Simulation summary

| Formula | System | Method | Remark | log10 of the prefactor of the reaction from the adsorbed state in s⁻¹ at 250 °C | log10 of the rate constant from the adsorbed state in s⁻¹ at 250 °C |
|---|---|---|---|---|---|
| amorphous Al2O3 with 7.2 OH per 100 Å² of surface | reaction W(CO)6 → W(CO)5* + CO at a full inhibitor layer of aniline (bound by aniline + OH* → C6H6N* + H2O; 4.5 per nm²), lateral cell area 1.11 nm², under 10 Pa of gas | transition-state theory on r2SCAN+rVV10 | not checked against measurements; from a constrained structure, not a true saddle; one patch of a glass that a learned potential made; the slab has a lower form; with estimated vibrations | 12.1 | -57.4 |